| crystal | symmetry | case | functional | remark | Q at fixed vacancy concentration [eV] |
|---|---|---|---|---|---|
| tantalum aluminum carbide Ta2AlC | P63/mmc, hexagonal | calcium diffusion by exchange with a vacancy, from substitutional Ca on the Al sublattice plus an Al vacancy, the most stable pair having Ca on an Ta site | optB86b-vdW on r2SCAN geometries | the same calculation in r2SCAN missed its lab check; an upper bound | 0.81 |
| niobium nitride Nb4N3 | I4/mmm, tetragonal | manganese diffusion by exchange with a vacancy, on the Nb sublattice, in a pair with one Nb vacancy | optB86b-vdW on r2SCAN geometries | the same calculation in r2SCAN missed its lab check | 3.11 |
| palladium silicide Pd2Si | P-62m, hexagonal | chromium diffusion by exchange with a vacancy, on the Pd sublattice, in a pair with one Pd vacancy | RPBE on r2SCAN geometries | the same calculation in r2SCAN missed its lab check | 0.92 |
| tantalum nitride TaN | P-62m, hexagonal | ruthenium diffusion by exchange with a vacancy, on the Ta sublattice, in a pair with one Ta vacancy | r²SCAN | this method missed its lab check; may not be converged with the cell's size | 3.52 |
| intermetallic RuTi | Pm-3m, cubic | yttrium diffusion by exchange with a vacancy, from substitutional Y on the Ru sublattice plus an Ru vacancy, the most stable pair having Y on an Ti site | RPBE on r2SCAN geometries | the same calculation in r2SCAN missed its lab check; a structure wasn't relaxed in its final electronic state; may not be converged with the cell's size; an upper bound | 3.06 |
| vanadium nitride VN | P-6m2, hexagonal | germanium diffusion by exchange with a vacancy, on the N sublattice, in a pair with one N vacancy | r²SCAN | this method missed its lab check; a structure wasn't relaxed in its final electronic state | 3.17 |
| titanium carbide TiC | Fm-3m, cubic | beryllium diffusion by exchange with a vacancy, on the Ti sublattice, in a pair with one Ti vacancy | RPBE on r2SCAN geometries | the same calculation in r2SCAN missed its lab check; a lower path may be missing; may be too low, as another hop didn't converge | 3.39 |
| TiSi | Pnma | Mo migration by the vacancy mechanism, on Ti's site, paired with a vacancy of Ti, axes b < c < a | r²SCAN | this method missed its lab check | 3.62 |
| Ni2Al3 | P-3m1 | Ru migration by the vacancy mechanism, on Ni's site, paired with a vacancy of Ni | r²SCAN | this method missed its lab check; the whole cell distorts, so it may depend on the cell's size | 2.51 |
| NbB2 | P6/mmm | Ti migration by the vacancy mechanism, on Nb's site, paired with a vacancy of Nb | PBEsol on r2SCAN geometries | the same calculation in r2SCAN missed its lab check | 6.37 |
| niobium nitride Nb2N | P-31m, trigonal | gallium diffusion by exchange with a vacancy, on the Nb sublattice, in a pair with one Nb vacancy | RPBE on r2SCAN geometries | the same calculation in r2SCAN missed its lab check | 2.61 |
| intermetallic ScAl | Pm-3m, cubic | bismuth diffusion by exchange with a vacancy, from substitutional Bi on the Sc sublattice plus an Sc vacancy, the most stable pair having Bi on an Al site | optB86b-vdW on r2SCAN geometries | the same calculation in r2SCAN missed its lab check; the whole cell distorts, so it may depend on the cell's size; may not be converged with the cell's size; an upper bound | 0.90 |
| titanium nitride Ti2N | P42/mnm, tetragonal | scandium diffusion by exchange with a vacancy, on the Ti sublattice, in a pair with one Ti vacancy | PBEsol on r2SCAN geometries | the same calculation in r2SCAN missed its lab check | 2.28 |
| Ti2CN | I41/amd, tetragonal | yttrium diffusion by exchange with a vacancy, ordered-alloy cell, substitutional defect at Ti as a complex with a Ti monovacancy | PBEsol on r2SCAN geometries | the same calculation in r2SCAN missed its lab check | 4.38 |
| titanium aluminum carbide Ti2AlC | P63/mmc, hexagonal | rhenium diffusion by exchange with a vacancy, on the Al sublattice, in a pair with one Al vacancy | optB86b-vdW on r2SCAN geometries | the same calculation in r2SCAN missed its lab check | 0.53 |
| zirconium silicide ZrSi2 | Cmcm, orthorhombic | gallium diffusion by exchange with a vacancy, substitutional on the Si site, bound to V_Si, lattice parameters c < a < b | optB86b-vdW on r2SCAN geometries | the same calculation in r2SCAN missed its lab check | 1.19 |
| intermetallic IrAl | Pm-3m, cubic | scandium diffusion by exchange with a vacancy, on the Al sublattice, in a pair with one Al vacancy | PBEsol on r2SCAN geometries | the same calculation in r2SCAN missed its lab check | 3.09 |
| intermetallic NbAl3 | I4/mmm, tetragonal | manganese diffusion by exchange with a vacancy, on the Al sublattice, in a pair with one Al vacancy | optB86b-vdW on r2SCAN geometries | the same calculation in r2SCAN missed its lab check | 1.25 |
| hafnium carbide HfC | Fm-3m, cubic | rhodium diffusion by exchange with a vacancy, on the C sublattice, in a pair with one C vacancy | PBEsol on r2SCAN geometries | the same calculation in r2SCAN missed its lab check | 2.70 |
| niobium carbide NbC | Fm-3m, cubic | germanium diffusion by exchange with a vacancy, on the C sublattice, in a pair with one C vacancy | RPBE on r2SCAN geometries | the same calculation in r2SCAN missed its lab check; the ideal crystal is unstable in this method | 3.05 |
| MoP | P-6m2 | Cd migration by the vacancy mechanism, on P's site, paired with a vacancy of P | RPBE on r2SCAN geometries | the same calculation in r2SCAN missed its lab check | 1.65 |
| tantalum silicide TaSi2 | P6222, hexagonal | yttrium diffusion by exchange with a vacancy, on the Ta sublattice, in a pair with one Ta vacancy | optB86b-vdW on r2SCAN geometries | the same calculation in r2SCAN missed its lab check; an upper bound | 5.36 |
| tungsten carbide W2C | P-31m, trigonal | zinc diffusion by exchange with a vacancy, on the W sublattice, in a pair with one W vacancy | optB86b-vdW on r2SCAN geometries | the same calculation in r2SCAN missed its lab check | 2.62 |
| intermetallic Mo3Al | Pm-3n, cubic | tantalum diffusion by exchange with a vacancy, on the Mo sublattice, in a pair with one Mo vacancy | r²SCAN | this method missed its lab check; an upper bound | 3.55 |